{"formula": "Ge2Si5C", "sg": "Amm2", "case": "neutral H interstitial, 32-atom cell, from the pure elements", "xc": "hybrid DFT (HSE06)", "remark": "doubtful: it includes the strain energy of another functional's geometry", "defect formation energy [eV]": -0.8}
{"formula": "YRuZn4", "sg": "F-43m", "case": "neutral vacancy on the Y sublattice, 24-atom supercell, referenced to the pure elements", "xc": "SOGGA11", "defect formation energy [eV]": 4.0}
{"formula": "TaW4S9Te", "sg": "R3m", "case": "neutral vacancy on the W sublattice (site 2 of 4), 45-atom supercell, referenced to the pure elements", "xc": "hybrid DFT (HSE06)", "remark": "doubtful: it includes the strain energy of another functional's geometry", "defect formation energy [eV]": 6.1}
{"formula": "Zr3TaC2N2", "sg": "R-3m", "case": "neutral vacancy on the Ta sublattice, 32-atom supercell, referenced to the pure elements", "xc": "r2SCAN-L", "remark": "doubtful: it includes the strain energy of another functional's geometry", "defect formation energy [eV]": 5.5}
{"formula": "Pt7Cu5", "sg": "Pmm2", "case": "neutral vacancy on the Cu sublattice (next to 6 Cu and 6 Pt), 36-atom cell, Cu-rich growth conditions", "xc": "DFT (r2SCAN)", "defect formation energy [eV]": 1.1}
{"formula": "Ca4Ag3Ge", "sg": "R-3m", "case": "neutral Ge-on-Ca antisite (8-fold site), 32-atom cell, from the pure elements", "xc": "hybrid DFT (HSE06)", "remark": "doubtful: it includes the strain energy of another functional's geometry", "defect formation energy [eV]": 1.1}
{"formula": "Hf3Ti2Ge3", "sg": "P63/mcm", "case": "neutral Ge interstitial, 32-atom cell, from the pure elements", "xc": "LAK", "remark": "doubtful: it includes the strain energy of another functional's geometry", "defect formation energy [eV]": 1.3}
{"formula": "C", "sg": "Fd-3m", "case": "neutral H at an interstitial site, 54-atom supercell, referenced to the pure elements", "xc": "MACE-MPA-0 (machine-learned potential)", "defect formation energy [eV]": 3.6}